Computed values

| Compound | Symmetry | Case | Functional | Result |
|---|---|---|---|---|
| cubic Ti3AlC | Pm-3m | +2.4% biaxial strain in the (001) plane | PET-MAD-S 1.6 (machine-learned potential) | energy relative to the unstrained cell 14.30 meV/atom; mean in-plane stress, positive in tension 6.545 GPa |
| rock-salt strontium oxide | - | +2.4% shear strain between [001] and [110] | N12 | energy relative to the unstrained cell 1.715 meV/atom; shear stress 1.369 GPa |
| hexagonal SrHgSi | P6_3/mmc | +2.4% uniaxial strain along [0001], other dimensions held | SOGGA | energy relative to the unstrained cell 2.608 meV/atom; uniaxial stress, positive in tension 1.248 GPa |
| AgGaTe2 | I-42d | +3% biaxial strain in the (110) plane | PET-OMat-S (machine-learned potential) | energy relative to the unstrained cell 12.29 meV/atom; mean in-plane stress, positive in tension 1.987 GPa |
| rhombohedral Ge4C | R3m | +3% biaxial strain in the (0001) plane, other dimensions held | HSE12 | energy relative to the unstrained cell 21.76 meV/atom; mean in-plane stress, positive in tension 5.948 GPa |
| rhombohedral ordered ZnS0.75Te0.25 | R3m | -1.5% uniaxial strain along [0001] | r²SCAN | energy relative to the unstrained cell 1.737 meV/atom; uniaxial stress, positive in tension -1.697 GPa |
| cubic ordered RbCl0.25Br0.75 | Pm-3m | -2.4% uniaxial strain along [110] | PET-MAD-S 1.6+D3(BJ) (machine-learned potential) | energy relative to the unstrained cell 1.034 meV/atom; uniaxial stress, positive in tension -0.345 GPa |
| rhombohedral LaBiAl2O6 | R3 | +1% biaxial strain in the (0001) plane | LDA | energy relative to the unstrained cell 2.881 meV/atom; mean in-plane stress, positive in tension 4.276 GPa |